Simulation summary

When SiO2 [I-4m2] (-0.75% biaxial strain in the (100) plane) is calculated with DFT (PBEsol) (remark: doubtful), the hole mass (harmonic mean over directions) is 1.971 m_e.
When GeSi2N4 [P21/m, #11] is calculated with HSE06 hybrid DFT, the computed band gap is 5.2 eV.
When MnFe2PdB2 [Cmm2, #35] (biaxial ε∥ = +3%, (100) plane) is calculated with DFT (PBEsol) (remark: doubtful), the energy relative to the unstrained cell is 22.02 meV/atom.
We ran rev-vdW-DF2 on alpha-GeSe [Pnma] (-3% biaxial strain in the (100) plane, other dimensions held) and found that its energy relative to the unstrained cell is 15.25 meV/atom and its mean in-plane stress, positive in tension is -3.650 GPa.